Calculated properties

Q: What does PBEsol on HSE06 geometries give for interstitial K (K_i) in low quartz (silica) (charge 0, spin 1/2, about C1 symmetry, nucleus: K with 7 O at 2.40 to 2.76 Å, part of the defect, 2.93 Å from the atom with the most spin) (remark: this charge is never the stable one; the isotropic part lacks core polarization)?
A: The isotropic ³⁹K hyperfine coupling a is 4.41 MHz and the anisotropic ³⁹K hyperfine constant b (A∥ = a + 2b) is 0.12 MHz.